crystal  symmetry  system  experimental value  functional  remark  result
MnPd$_4$ (001) surface  I4/m  7.8 Å slab  -  vdW-DF-C09  not the ground state  magnetic moment per atom 0.96 μB per atom
PtPd3Te8  C2/m  -  -  PBEsol+DMFT  -  largest screened d-shell local moment in the paramagnetic phase 0.039 Bohr magnetons; maximum short-time (τ = 0) d-shell moment 0.812 Bohr magnetons
double perovskite GeLa$_2$MgO$_6$  -  Al on the Ge site (AlGe), site fraction 1/4  -  HSE06  doubtful: it includes the strain energy of another functional's geometry  substitution energy -0.51 eV
Li3AlGa2O6  C2/m  neutral Ga-on-Li antisite (site 2 of 2), 36-atom cell, from the pure elements  -  LDA  doubtful: it includes the strain energy of another functional's geometry  defect formation enthalpy ΔH$_f$ 5.35 eV
CdHgS$_3$Zn (100) surface  P2$_1$  18.1 Å slab  -  BEEF-vdW  -  E$_{vac}$ − E$_{CBM}$ 4.80 eV
AuCu$_2$ (001) surface  I4$_1$/amd  23.0 Å slab  -  HSE06  doubtful: it includes the strain energy of another functional's geometry  surface energy 1.10 J/m²
L12 Fe$_3$Ga  -  Zn on the Ga site (ZnGa), site fraction 1/8  -  r²SCAN+rVV10  -  average DOS within approximately ±0.4 eV of the Fermi level 0.471 states/eV per atom; electron spin polarization in an energy window around E$_F$ -51.83 %; net μ$_{spin}$ per cell 58.49 Bohr magnetons; max. atomic spin moment m$_s$ 2.607 Bohr magnetons
Ge$_2$NiPd$_2$V (100) surface  P2$_1$/m  12.4 Å slab  -  r²SCAN  -  mean nearest-neighbour distance 2.485 Å; film thickness measured between the outermost atomic centers 10.31 Å; minimum interatomic distance 2.371 Å
MnNi$_2$ (101) surface  I4$_1$/amd  10.4 Å slab  -  r²SCAN  -  work function Φ 4.15 eV
CuHgIS (010) surface  Pna2$_1$  4.2 Å slab  -  HISS  -  calculated VBM–CBM gap 3.24 eV
MnPt$_5$  C2/m  neutral antisite Pt on the Mn sublattice (PtMn), supercell of 36 atoms  -  PBEsol  -  average DOS within approximately ±0.4 eV of the Fermi level 1.131 states/eV per atom; electron spin polarization in an energy window around E$_F$ 5.26 %; net μ$_{spin}$ per cell 3.931 Bohr magnetons; max. atomic spin moment m$_s$ 3.688 Bohr magnetons
Bi$_2$Pd$_4$Sr  P4$_2$/mnm  -  -  r²SCAN+SOC  doubtful: it includes the strain energy of another functional's geometry  E$_f$ -0.44 eV per atom
ordered In$_{0.25}$Al$_{0.75}$P$_{0.5}$As$_{0.5}$ (11$\bar{2}$0) surface  R3m  10.0 Å slab  -  HSE12+SOC  -  calculated VBM–CBM gap 1.79 eV
MnPd$_2$Sn (110) surface  Fm$\bar{3}$m  8.9 Å slab  -  HSE06  -  work function Φ 4.35 eV
Hf$_2$S$_3$Se$_3$Zr  Cm  -  -  rev-vdW-DF2  doubtful  conduction-band effective mass 0.51 mₑ
Ag$_2$Au$_5$ (001) surface  C2/c  7.5 Å slab  -  r²SCAN+SOC  -  work function Φ 4.72 eV
Tl2MnSiSe4  I-42m  (100) surface, 7.9 Å film  -  r²SCAN+rVV10  not the ground state; doubtful: it includes the strain energy of another functional's geometry  surface energy 0.32 J/m²
O$_6$Pd$_3$Zn  Cmmm  In on the Zn site (InZn), site fraction 1/4  -  HSE06  -  calculated largest energy gap near the Fermi level 0.996 eV; calculated energy of the lowest unoccupied state relative to the highest occupied state 0.000 eV
Ca$_2$P$_2$Sr  P$\bar{3}$m1  -  -  r²SCAN  -  C$_{44}$ 35.71 GPa; Poisson's ratio from the Hill-averaged bulk and shear moduli 0.259; longitudinal sound velocity v$_l$ (polycrystalline) 5.399 km s⁻¹; isotropic aggregate V$_S$ 3.079 km s⁻¹; Debye characteristic temperature from elastic data 332.6 K
AuAg2In  I4/mmm  (100) surface, 8.2 Å film  -  HSE06  -  calculated VBM–CBM gap 0.00 eV
CoP$_2$W (11$\bar{2}$0) surface  P6$_3$/mmc  8.2 Å slab  -  r²SCAN  -  work function Φ 4.96 eV
Y3Cu4Si2  C2/m  neutral Cu vacancy (next to 1 Cu and 2 Si), 27-atom cell  -  PBEsol  -  average DOS within approximately ±0.4 eV of the Fermi level 0.521 states/eV per atom
YCuO3  Pbcm  S substituting for O (next to 2 Cu), 1 in 24  -  r²SCAN  -  substitution energy 2.33 eV
Sc3RhNi2Sn3  P-62m  -  -  PBEsol  -  volume per atom 17.7 Å^3/atom
AsCaCdNZn  P2$_1$/m  -  -  M06-2X  doubtful: the cells may differ in a second way, such as a distortion that only some of them made, so their differences needn't come from the stated change  calculated VBM–CBM gap 2.89 eV
AgAuTe (001) surface  C2/m  22.2 Å slab  -  SCAN+rVV10  -  average DOS within approximately ±0.2 eV of the Fermi level 0.155 states/eV per atom
AlS (aluminum monosulfide)  Fm$\bar{3}$m  -  -  r²SCAN  -  bulk modulus B 80 GPa
monoclinic InVO4  C2/m  -  -  r²SCAN+rVV10  -  E$_f$ -2.29 eV per atom
2H-CuO$_2$Sc  -  W on the Sc site (WSc), site fraction 1/8  undoped CuO2Sc (phase not stated): optical gap = 3.3 eV  HSE06  -  calculated largest energy gap near the Fermi level 1.965 eV; calculated energy of the lowest unoccupied state relative to the highest occupied state 1.965 eV; net μ$_{spin}$ per cell 3 Bohr magnetons; max. atomic spin moment m$_s$ 2.254 Bohr magnetons
rhombohedral Bi2Te3  R-3m  Sc substituting for Bi, 1 in 14  undoped Bi2Te3 (rhombohedral, R-3m): band gap = 0.14 eV  HSE12s  -  calculated largest energy gap near the Fermi level 1.119 eV; calculated energy of the lowest unoccupied state relative to the highest occupied state 1.119 eV
HfS2  -  Nb substituting for Hf in a sheet, 1 in 16  -  PBEsol  -  net μ$_{spin}$ per cell 1 Bohr magnetons; max. atomic spin moment m$_s$ 0.358 Bohr magnetons
ordered Mg$_2$Sn$_{0.5}$Ge$_{0.5}$O$_4$  F$\bar{4}$3m  -  -  r²SCAN  -  volume per atom 10.6 Å^3/atom